Computed values

We ran RPBE on the Σ33 (714)[11-2] symmetric tilt grain boundary in rock-salt TiN (remark: not checked against measurements) and found that its grain boundary energy is 2.020 J/m².
When the Mg primary knock-on atom (PKA) in MgO (space group Fm-3m) (T = 0 K, 184 atoms, CN = 6 (O), initial velocity along [-1 -0.15 0.14], 12° off the PKA→bonded neighbor vector, impact parameter b = 0.4 Å to O 2.0 Å ahead) is calculated with r2SCAN molecular dynamics (remark: this method missed its lab check in oxides), the threshold displacement energy (for any lasting damage) is 77.5 eV and the threshold displacement energy (for a Frenkel pair, not necessarily of the struck atom) is 77.5 eV.
We ran r2SCAN + Boltzmann transport with a constant mean free path on Heusler Cu2ZrAl (geometry optimized at the r²SCAN level) (remark: this method missed its lab check) and found that its ordinary weak-field Hall coefficient at 295 K (negative if electron-like) is -2.02 ×10⁻¹⁰ m³/C.
We ran r2SCAN+rVV10 on the reaction In* + 3 F* + 3 HCOOH(g) → In vacancy + In(HCOO)3(g) + 3 HF(g) at a top In atom (originally bonded to 6 F) on (01-12) surface of InF3 (surface area of 1.17 nm² per cell) (remark: this method missed its lab check on which materials etch) and found that its overall reaction energy per atom removed is 3.55 eV.